Calculated properties

DFT-r2SCAN gives an O atom (bonded to 3 Ga; 2.71 Å from the defect) at an O vacancy holding one H (charge +1; as H on metal; the missing O was bonded to 3 Ga; nearest metals Ga at 1.9 Å, Ga at 2.1 Å, Ga at 2.1 Å, Ga at 3.0 Å and Ga at 3.2 Å) in amorphous Ga2O3 (remark: not checked against measurements; a learned potential made the glass; without the cell's charged background, about 0.2 eV higher per unit of positive charge; with the core hole its sign may differ) an initial-state oxygen 1s core-electron binding energy minus its mean value in the film without defects of 0.01 eV and an initial-state contribution to the O 1s binding energy shift, referenced to the same atom with no defect present of 0.05 eV.

HSE06 on r²SCAN geometries predicts that an O atom (bonded to 4 In; 3.48 Å from the defect) at an O vacancy holding one H (charge +1; as H on metal; the missing O was bonded to 2 In and 1 Ga; nearest metals In at 1.8 Å, In at 2.2 Å, Ga at 2.8 Å, In at 3.2 Å and In at 3.6 Å) in a-In–Ga–Zn–O with cation ratio In:Ga:Zn = 10:1:1 (remark: such values missed their lab check; a learned potential made the glass; the sign means little, as η is near 1) has a ¹⁷O C_Q of -0.91 MHz.

PBEsol + Landauer transport predicts that Ru substituted for Si at the (113) twin boundary in TiSi2 (C54 structure) (areal solute density 1.4 atoms/nm², lattice parameters ordered a < b < c) (remark: the same calculation in r2SCAN missed its lab check on pure metals' clean boundaries; the solute changed the boundary's structure; may not be converged) has a segregation-induced change in GB specific resistance of 0.22 fΩ m², an area-normalized resistance of 1.88 fΩ m², a mean electron reflectivity of 53.0 % and a conductance per area from the Landauer formula of 0.2820 ×10¹⁵ S/m².

r²SCAN+rVV10 predicts that In single atom + V_Te(top) + V_Te(bottom), same column, in free-standing 1H-MoTe2 monolayer (remark: not checked against measurements; the top is a crossing of two electronic states; assumes that the spin changes freely; leaving the opening costs more; at its deepest site the atom has taken the place of one Mo, which it pushed off) has an activation energy for penetration of the sheet from its lowest-energy site of 1.16 eV.

DD-PBE0 on HSE06 geometries gives Hg_Ge in rutile germanium dioxide [P42/mnm, no. 136] (charge -1, spin 1/2, about D2h symmetry, nucleus: Hg with 6 O at 2.09 to 2.15 Å, part of the defect and with the most spin) (remark: the isotropic part lacks core polarization) an isotropic hyperfine constant a_iso of mercury-199 of -1484 MHz and an anisotropic ¹⁹⁹Hg hyperfine constant b (A∥ = a + 2b) of -186 MHz.

LAK on r²SCAN geometries predicts that an O atom (of a hydroxyl; neighbours Zn at 2.02 Å (which has 4 O), In at 2.12 Å (5 O), In at 2.37 Å (6 O); H at 0.972 Å; 0.97 Å from the defect) at two interstitial H from a split H2 (charge 0; as one H on metal and a hydroxyl; the metals nearest to either H are Zn at 1.7 Å, Zn at 1.8 Å, In at 2.7 Å, Zn at 2.7 Å and Zn at 2.7 Å) in a-In–Ga–Zn–O with cation ratio In:Ga:Zn = 5:1:6 (remark: such values missed their lab check; a learned potential made the glass) has a ¹⁷O C_Q of -6.23 MHz and a quadrupolar asymmetry parameter ηQ of 0.21.

DFT-HSE06 predicts that the Zn_Al-Va_N complex in aluminum nitride (AlN) (charge +1, spin 1/2, about Cs symmetry, nucleus: Al with 4 N at 1.88 to 1.91 Å, 2.99 Å from the atom with the most spin, mean of 2 alike) (remark: the isotropic part lacks core polarization) has an aluminum-27 A-tensor principal value closest to zero of 5.41 MHz, an intermediate-magnitude principal component of A(²⁷Al) of 5.48 MHz and a largest-magnitude principal value of the ²⁷Al hyperfine tensor of 6.87 MHz.

rev-vdW-DF2//r²SCAN+rVV10 predicts that the etch step *GaCl2 + HCl(g) → *GaCl2-Cl + H (on 1 N), where Cl is shared with Ga and Ga (HCl splitting its H-Cl bond) on Cl-covered GaN(0001) having three Cl atoms for each four uppermost Ga (1.05 nm² supercell) (remark: not checked against measurements; a higher saddle may lie on the way; a lower path may exist; the polar slab has an unscreened field; the saddle covers only a later part of the step) has an activation energy from the adsorbed state of 2.12 eV, an energy of the transition state relative to the isolated reactants of 1.94 eV and an overall barrier (largest rise from any state to a later one) of 2.12 eV.